Calculated properties

LaCu₆Ga₆ in Immm, no. 71
functional: DFT (r2SCAN)
V/N: 14.9 Å³ per atom